cubic Cu7Nb [Fm-3m, cubic], (001)-plane biaxial strain: -1.6% by PBEsol (remark: doubtful) → net magnetic moment μ 0.19 μB per atom
rhombohedral CoNb [R-3m, rhombohedral] by HSE06 → net magnetic moment μ 0.86 μB per atom
cubic Ni4ReY [F-43m, cubic], fixed YMnNi4 cell by PBEsol → net magnetic moment μ 0.55 μB per atom
HfAuMn [I4mm] by LDA (remark: not the ground state) → net magnetic moment μ 0.00 μB per atom
FeCoSi [Pnma], +2.4% biaxial strain in the (010) plane, other dimensions held by N12 → net magnetic moment μ 0.67 μB per atom
monoclinic GaCr [P21, monoclinic] by r2SCAN → net magnetic moment μ 0.00 μB per atom
orthorhombic CoIr2Mo [Ama2, orthorhombic], +3% uniaxial strain parallel to [100] by r2SCAN → net magnetic moment μ 0.35 μB per atom
tetragonal Mn2NbZr [I41/amd, tetragonal], AFM, alternating (110) planes by PBEsol → net magnetic moment μ 0.00 μB per atom
orthorhombic FeMnO2F2 [Pmc21, orthorhombic] by PBE+U → net magnetic moment μ 0.17 μB per atom
trigonal V2Hf3Se9Te [P3m1, trigonal] by MS-B86bl → net magnetic moment μ 0.15 μB per atom
Sc4RhCo2Hg [R-3m], -2.4% biaxial strain in the (0001) plane by HSE12 → net magnetic moment μ 0.35 μB per atom
NiGeO3 [R-3], R-3 order with 62% unlike pairs by vdW-DF-C09 (remark: not the ground state) → net magnetic moment μ 0.40 μB per atom